Relaxed structures from a DFT study of these cases:
- the Mn-C pair (Mn on Cu's site and interstitial C) in CuAl2 (I4/mcm); θ phase structure, 96-site supercell
- Mn on Cu's site in CuAl2 (I4/mcm); θ phase structure, 96-site supercell
- interstitial C in CuAl2 (I4/mcm); θ phase structure, 96-site supercell

They can include metastable forms, forms that only their symmetry keeps from distorting, and reference structures, such as a clean host or a free molecule. Many lattices were held, and may come from another functional. Learned potentials proposed many of the starting structures, and made any amorphous part.

A supercell with Mn in place of Al (63 Al, 32 Cu and 1 Mn atoms, net moment 3.8 μB), relaxed in r2SCAN:
96
Lattice="0 -11.9845 0 11.9845 0 0 -5.9923 -5.9923 9.5887" pbc="T T T"
Al 3.945 -11.036 0
Al 9.945 -11.03 0
Al 0.945 -9.95 0
Al 6.941 -9.945 0
Al 5.035 -8.04 0
Al 11.029 -8.027 0
Al 2.067 -6.96 0
Al 8 -6.981 0
Mn 9.884 -5.097 0
Al 3.951 -5.035 0
Al 0.929 -3.98 0
Al 6.954 -3.951 0
Al 5.031 -2.051 0
Al 11 -2.067 0
Al 2.04 -0.956 0
Al 8.021 -0.929 0
Cu -0.004 -12 1.2
Cu 5.979 -11.986 1.197
Cu 2.995 -9.002 1.197
Cu 8.987 -8.995 1.198
Cu 0.038 -6.021 1.204
Cu 5.986 -5.994 1.198
Cu 2.981 -3 1.2
Cu 8.959 -2.958 1.204
Al 3.95 -12.94 2.401
Al 9.937 -12.927 2.411
Al 2.041 -11.031 2.401
Al 8.03 -11.024 2.397
Al -0.952 -9.948 2.396
Al 5.037 -9.943 2.387
Al 0.962 -8.042 2.406
Al 6.933 -8.048 2.399
Al 3.957 -6.951 2.397
Al 9.956 -6.927 2.378
Al 2.054 -5.043 2.411
Al 8.054 -5.025 2.378
Al -0.981 -3.977 2.359
Al 5.033 -3.948 2.396
Al 0.932 -2.065 2.411
Al 6.938 -2.035 2.406
Cu 0.009 -11.985 3.605
Cu 5.995 -11.979 3.592
Cu 3.002 -8.985 3.592
Cu 8.997 -8.972 3.586
Cu 0.009 -5.991 3.602
Cu 6.009 -5.983 3.586
Cu 2.996 -2.987 3.605
Cu 8.989 -2.987 3.602
Al -0.947 -14.026 4.797
Al 5.048 -14.024 4.794
Al 2.051 -12.93 4.806
Al 8.043 -12.93 4.794
Al -2.035 -11.023 4.794
Al 3.966 -11.015 4.791
Al 0.957 -9.933 4.794
Al 6.947 -9.935 4.791
Al -0.945 -8.031 4.795
Al 5.045 -8.033 4.791
Al 2.051 -6.937 4.794
Al 8.043 -6.937 4.783
Al -2.027 -5.023 4.798
Al 3.957 -5.031 4.794
Al 0.955 -3.943 4.797
Al 6.949 -3.941 4.795
Cu -2.991 -14.978 5.997
Cu 3.005 -14.964 6.003
Cu 0.016 -11.976 6.003
Cu 6.002 -11.984 5.987
Cu -2.996 -8.98 5.984
Cu 2.997 -8.979 5.987
Cu 0.003 -5.987 5.997
Cu 6.001 -5.993 5.984
Al -0.955 -15.936 7.201
Al 5.041 -15.94 7.193
Al 0.94 -14.04 7.19
Al 6.954 -14.035 7.183
Al -2.035 -12.943 7.191
Al 3.963 -12.919 7.211
Al -3.938 -11.036 7.178
Al 2.061 -11.017 7.211
Al 5.011 -9.97 7.23
Al -0.96 -9.94 7.193
Al 6.924 -8.057 7.177
Al 0.946 -8.027 7.183
Al -2.043 -6.948 7.187
Al 3.945 -6.935 7.178
Al -3.952 -5.039 7.187
Al 2.037 -5.032 7.191
Cu -2.998 -14.994 8.391
Cu 2.994 -14.987 8.391
Cu -0.006 -11.986 8.391
Cu 6.03 -12.014 8.384
Cu -3.012 -8.992 8.388
Cu 2.967 -8.951 8.384
Cu -0.013 -5.994 8.391
Cu 5.989 -6.008 8.388

A supercell with Mn in place of Cu (64 Al, 31 Cu and 1 Mn atoms, net moment 3.4 μB), relaxed in r2SCAN:
96
Lattice="0 -11.9845 0 11.9845 0 0 -5.9923 -5.9923 9.5887" pbc="T T T"
Al 3.946 -11.023 0
Al 0.962 -9.939 0
Al 5.031 -8.038 0
Al 2.046 -6.954 0
Al 9.948 -5.047 0.007
Al 6.938 -3.956 0.007
Al 11.039 -2.036 0.007
Al 8.029 -0.946 0.007
Cu 0.021 -11.964 1.199
Cu 5.971 -11.964 1.199
Cu 2.996 -8.988 1.199
Cu 8.988 -8.988 1.199
Cu 0.021 -6.013 1.199
Cu 5.971 -6.013 1.199
Cu 2.996 -2.996 1.199
Mn 8.988 -2.996 1.199
Al 3.948 -12.936 2.402
Al 9.948 -12.93 2.39
Al 2.046 -11.023 2.397
Al 8.024 -11.016 2.407
Al -0.951 -9.94 2.402
Al 5.031 -9.939 2.397
Al 0.962 -8.038 2.397
Al 6.943 -8.036 2.402
Al 3.946 -6.954 2.397
Al 9.953 -6.961 2.407
Al 2.044 -5.041 2.402
Al 8.029 -5.047 2.39
Al -0.946 -3.956 2.39
Al 5.024 -3.961 2.407
Al 0.969 -2.032 2.407
Al 6.938 -2.036 2.39
Cu -0.005 -11.99 3.594
Cu 5.998 -11.99 3.594
Cu 2.996 -8.988 3.598
Cu 8.988 -8.988 3.601
Cu -0.006 -5.987 3.594
Cu 5.997 -5.987 3.594
Cu 2.996 -2.996 3.601
Cu 8.988 -2.996 3.62
Al -0.954 -14.018 4.818
Al 5.046 -14.032 4.792
Al 2.047 -12.926 4.803
Al 8.026 -12.939 4.818
Al -2.047 -11.038 4.792
Al 3.949 -11.038 4.775
Al 0.947 -9.941 4.775
Al 6.934 -9.938 4.803
Al -0.941 -8.039 4.803
Al 5.046 -8.036 4.775
Al 2.043 -6.939 4.775
Al 8.04 -6.939 4.792
Al 3.945 -5.051 4.803
Al -2.034 -5.038 4.818
Al 6.946 -3.958 4.818
Al 0.947 -3.945 4.792
Cu -2.996 -14.981 6.001
Cu 2.996 -14.981 5.993
Cu -0.006 -11.978 5.993
Cu 5.986 -11.991 5.993
Cu -2.996 -8.988 5.993
Cu 2.996 -8.988 5.985
Cu 0.006 -5.986 5.993
Cu 5.998 -5.998 5.993
Al -0.947 -15.934 7.211
Al 5.051 -15.93 7.183
Al 0.941 -14.031 7.183
Al 6.939 -14.028 7.211
Al -2.043 -12.931 7.211
Al 3.945 -12.931 7.194
Al -3.945 -11.043 7.183
Al 2.034 -11.03 7.168
Al 5.038 -9.951 7.168
Al -0.947 -9.937 7.194
Al 0.954 -8.026 7.168
Al 6.939 -8.04 7.194
Al -2.047 -6.934 7.183
Al 3.958 -6.946 7.168
Al -3.949 -5.046 7.211
Al 2.047 -5.046 7.194
Cu -2.996 -14.981 8.388
Cu 2.996 -14.981 8.385
Cu 0.006 -11.98 8.392
Cu 5.987 -11.979 8.392
Cu -2.996 -8.988 8.385
Cu 2.996 -8.988 8.366
Cu 0.005 -5.998 8.392
Cu 5.987 -5.997 8.392
Al 3.961 -17.008 9.579
Al 0.951 -15.933 9.584
Al 5.041 -14.029 9.584
Al 2.032 -12.953 9.579
Al -2.044 -11.033 9.584
Al -5.024 -9.953 9.579
Al -0.969 -8.024 9.579
Al -3.948 -6.943 9.584

A supercell with Mn in place of Cu and interstitial C (64 Al, 1 C, 31 Cu and 1 Mn atoms, net moment 3 μB), relaxed in r2SCAN:
97
Lattice="0 -11.9845 0 11.9845 0 0 -5.9923 -5.9923 9.5887" pbc="T T T"
Al 3.945 -11.023 0.004
Al 6.954 -9.948 0.006
Al 11.04 -8.021 0.01
Al 8.027 -6.957 0.001
Al 6.931 -3.954 0.002
Al 8.021 -0.953 0.018
Cu 0.005 -11.956 1.187
Cu 5.958 -11.961 1.204
Cu 2.996 -8.999 1.194
Cu 8.987 -8.976 1.208
Cu 0.024 -5.989 1.201
Cu 5.975 -6.019 1.191
Cu 2.998 -3.007 1.181
Mn 8.961 -2.996 1.194
Al 9.882 -12.884 2.35
Al 2.1 -5.101 2.346
Al -1.015 -3.984 2.331
Al 1.07 -1.908 2.285
Al 3.945 -12.941 2.403
Al 2.041 -11.017 2.401
Al 7.99 -10.986 2.411
Al -0.96 -9.915 2.397
Al 5.032 -9.929 2.397
Al 0.967 -8.04 2.386
Al 6.939 -8.035 2.399
Al 3.975 -6.992 2.385
Al 9.95 -6.95 2.416
Al 8.017 -5.046 2.389
Al 5.028 -3.972 2.389
Al 6.916 -2.024 2.384
Cu 5.986 -11.983 3.598
Cu -0.01 -11.944 3.587
Cu 2.991 -8.987 3.597
Cu 8.982 -8.985 3.601
Cu -0.013 -6.02 3.6
Cu 5.98 -5.984 3.589
C 0.164 -3.03 3.602
Cu 3.016 -2.996 3.603
Cu 8.943 -2.997 3.609
Al -0.995 -13.988 4.843
Al 5.062 -14.02 4.805
Al 8.023 -12.938 4.805
Al -2.048 -11.042 4.779
Al 3.982 -10.996 4.792
Al 0.955 -9.935 4.792
Al 6.928 -9.933 4.805
Al -0.952 -8.061 4.81
Al 5.042 -8.036 4.779
Al 7.993 -6.972 4.788
Al 2.031 -6.948 4.781
Al -2.104 -5.101 4.847
Al 3.937 -5.051 4.806
Al 6.931 -3.963 4.82
Al 2.104 -12.87 4.853
Al 1.084 -4.081 4.952
Cu -2.979 -14.988 5.992
Cu 3.022 -14.966 6.016
Cu 0.003 -12.002 5.987
Cu 5.996 -11.982 5.997
Cu -3.001 -8.998 5.985
Cu 2.995 -8.978 5.989
Cu -0.013 -6.003 6.008
Cu 5.985 -5.999 5.989
Al -0.942 -15.938 7.221
Al 5.06 -15.924 7.189
Al 0.96 -14.037 7.212
Al 6.951 -14.027 7.203
Al -2.053 -12.922 7.224
Al 3.955 -12.921 7.215
Al -3.944 -11.042 7.17
Al 2.032 -11.023 7.181
Al -0.941 -9.951 7.183
Al 5.033 -9.952 7.18
Al 0.945 -8.038 7.181
Al 6.94 -8.036 7.189
Al 3.963 -6.953 7.166
Al -2.052 -6.943 7.186
Al -3.958 -5.038 7.201
Al 2.084 -5.079 7.286
Cu -2.997 -14.984 8.386
Cu 3.013 -14.975 8.409
Cu 0.009 -11.985 8.391
Cu 5.994 -11.981 8.389
Cu -2.989 -8.996 8.363
Cu 2.994 -8.988 8.367
Cu -0.001 -6.005 8.407
Cu 5.983 -5.992 8.381
Al -3.925 -6.926 9.511
Al 3.962 -17.004 9.583
Al -5.035 -15.927 9.58
Al -0.967 -14.028 9.577
Al -3.948 -12.951 9.581
Al -2.038 -11.035 9.565
Al 3.938 -11.043 9.572
Al -5.024 -9.945 9.552
Al -0.969 -8.033 9.573
Al 5.031 -8.028 9.587

A supercell with Mn in place of Cu and interstitial C (64 Al, 1 C, 31 Cu and 1 Mn atoms, net moment 3.1 μB), relaxed in r2SCAN:
97
Lattice="0 -11.9845 0 11.9845 0 0 -5.9923 -5.9923 9.5887" pbc="T T T"
Al 3.943 -11.024 0.022
Al 5.033 -8.033 0.005
Al 9.949 -5.035 0.011
Al 5.05 -2.059 0.041
Al 11.033 -2.03 0.012
Al 2.041 -0.96 0.024
Al 0.936 -9.91 0.056
Cu 0.018 -11.968 1.21
Cu 5.975 -11.959 1.207
Cu 3.001 -8.982 1.211
Cu 8.994 -8.996 1.188
Cu 0.025 -6.012 1.19
Cu 5.968 -6.01 1.189
Cu 2.993 -3.005 1.209
Mn 8.983 -2.964 1.179
Al 6.926 -8.057 2.348
Al -0.934 -3.931 2.335
Al 3.958 -12.948 2.404
Al 9.948 -12.93 2.398
Al 2.047 -11.022 2.4
Al 8.032 -11.019 2.409
Al -0.956 -9.952 2.398
Al 5.031 -9.939 2.412
Al 0.965 -8.035 2.396
Al 9.944 -6.954 2.382
Al 3.949 -6.945 2.401
Al 2.04 -5.043 2.406
Al 8.03 -5.035 2.358
Al 5.022 -3.96 2.401
Al 0.968 -2.039 2.422
Al 6.937 -2.025 2.386
Cu 0.003 -12.003 3.596
Cu 5.994 -11.974 3.595
Cu 3.006 -8.99 3.599
Cu 9 -8.986 3.594
Cu -0.011 -5.998 3.585
Cu 6.001 -5.977 3.585
Cu 2.988 -2.995 3.603
Cu 8.973 -2.994 3.606
Al 7.952 -7.031 4.701
Al -1.952 -4.944 4.721
Al -0.954 -14.024 4.82
Al 5.007 -13.991 4.784
Al 2.05 -12.928 4.801
Al 8.016 -12.922 4.802
Al -2.04 -11.06 4.775
Al 3.943 -11.042 4.775
Al 0.989 -9.984 4.775
Al 6.938 -9.937 4.805
Al -0.88 -8.102 4.753
Al 5.044 -8.028 4.784
Al 2.057 -6.947 4.767
Al 3.931 -5.042 4.789
Al 0.95 -3.949 4.792
Al 6.882 -3.89 4.762
Cu 2.997 -14.983 5.994
Cu -2.998 -14.934 5.998
Cu -0.006 -11.981 5.993
Cu 5.984 -11.987 5.994
Cu -2.994 -9.04 5.993
Cu 2.997 -8.99 5.984
C -3.006 -5.987 6.002
Cu 0.046 -5.987 5.989
Cu 5.958 -5.996 5.992
Al -0.888 -15.871 7.249
Al 5.05 -15.93 7.179
Al 0.983 -13.993 7.191
Al 6.943 -14.021 7.203
Al -2.031 -12.921 7.221
Al 3.943 -12.927 7.199
Al -3.954 -11.06 7.196
Al 2.04 -11.038 7.173
Al 4.996 -9.988 7.179
Al -0.946 -9.941 7.195
Al 6.875 -8.102 7.243
Al 0.955 -8.027 7.166
Al 3.941 -6.954 7.185
Al 2.063 -5.041 7.207
Al -1.95 -7.04 7.268
Al -4.044 -4.946 7.292
Cu -2.987 -14.982 8.397
Cu 3.008 -14.978 8.383
Cu 0.009 -11.973 8.392
Cu 5.985 -11.984 8.393
Cu -3.008 -8.99 8.392
Cu 2.984 -8.991 8.365
Cu -0.005 -5.987 8.395
Cu 5.992 -6.004 8.399
Al 3.961 -17.019 9.574
Al 0.965 -15.937 9.587
Al 5.033 -14.019 9.574
Al 2.033 -12.953 9.582
Al -3.941 -12.946 9.587
Al -2.046 -11.031 9.583
Al -5.026 -9.958 9.587
Al 0.952 -9.954 9.586
Al 2.027 -6.924 9.585

A supercell with Mn in place of Cu and interstitial C (64 Al, 1 C, 31 Cu and 1 Mn atoms, net moment 3 μB), relaxed in r2SCAN:
97
Lattice="0 -11.9845 0 11.9845 0 0 -5.9923 -5.9923 9.5887" pbc="T T T"
Al 3.933 -11.022 0.013
Al 11.032 -8.029 0
Al 1.993 -6.967 0.015
Al 9.897 -5.012 0.018
Al 0.95 -3.918 0.014
Al 10.945 -2.069 0.037
Al 5.132 -2.049 0.036
Al 2.033 -0.957 0.008
Cu -0.02 -11.999 1.191
Cu 5.958 -11.888 1.219
Cu 2.951 -8.988 1.199
Cu 8.989 -8.988 1.199
Cu 5.958 -6.089 1.178
Cu -0.02 -5.977 1.206
Cu 3.041 -2.996 1.199
C 6.566 -2.996 1.199
Mn 8.717 -2.996 1.199
Al 9.897 -12.965 2.379
Al 3.91 -12.873 2.402
Al 1.993 -11.01 2.382
Al 8.022 -10.992 2.414
Al -0.953 -9.948 2.398
Al 5.005 -9.884 2.404
Al 0.927 -8.021 2.402
Al 6.963 -8.043 2.419
Al 3.933 -6.955 2.384
Al 9.983 -6.996 2.418
Al 2.033 -5.035 2.39
Al -1.04 -3.923 2.36
Al 5.132 -3.943 2.362
Al 0.95 -2.074 2.383
Al 8.085 -5.135 2.452
Al 7.04 -1.791 2.654
Cu -0.024 -12.017 3.573
Cu 5.964 -11.903 3.633
Cu 2.966 -8.978 3.581
Cu 9.001 -8.992 3.612
Cu -0.012 -5.959 3.594
Cu 6.001 -5.97 3.581
Cu 3.055 -3.001 3.574
Cu 8.981 -2.996 3.656
Al -0.952 -14.044 4.808
Al 5.059 -14.006 4.819
Al 2.041 -12.958 4.761
Al -2.025 -11.02 4.779
Al 3.931 -11.023 4.778
Al 0.933 -9.95 4.76
Al 6.945 -9.903 4.834
Al -0.949 -8.018 4.814
Al 5.041 -8.021 4.761
Al 2.035 -6.929 4.768
Al 8.039 -6.949 4.807
Al 3.955 -5.059 4.786
Al -2.039 -5.037 4.832
Al 6.953 -3.963 4.845
Al 0.969 -3.942 4.783
Al 8.085 -12.873 4.961
Cu -2.993 -14.989 6.035
Cu 3.017 -14.986 5.974
Cu -0.006 -12.004 5.964
Cu 5.986 -11.965 6.022
Cu -2.976 -8.983 6.012
Cu 2.999 -8.98 5.951
Cu 0.005 -5.977 5.993
Cu 5.998 -6.008 5.993
Al 2.093 -11.096 7.025
Al 0.96 -8.022 7.141
Al 5.043 -15.951 7.172
Al -0.952 -15.948 7.225
Al 0.953 -14.066 7.152
Al 6.925 -14.019 7.225
Al -2.061 -12.946 7.208
Al 3.967 -12.949 7.207
Al -3.951 -11.011 7.225
Al -0.933 -9.963 7.167
Al 5.041 -9.925 7.178
Al 6.961 -8.042 7.203
Al -2.037 -6.926 7.2
Al 3.953 -6.947 7.154
Al -3.957 -5.056 7.218
Al 2.046 -5.035 7.179
Cu 2.988 -8.989 8.33
Cu -3.026 -14.991 8.405
Cu 3.009 -14.977 8.374
Cu -0.028 -12.066 8.353
Cu 5.968 -11.952 8.413
Cu -2.938 -8.983 8.412
Cu 0.009 -6.014 8.405
Cu 5.98 -6.026 8.392
Al 1.048 -10.193 9.332
Al 2.093 -6.849 9.534
Al 3.991 -16.973 9.568
Al -5.065 -15.948 9.584
Al 0.97 -15.926 9.567
Al -0.987 -14.085 9.582
Al 2.029 -12.977 9.572
Al -2.083 -11.096 9.584
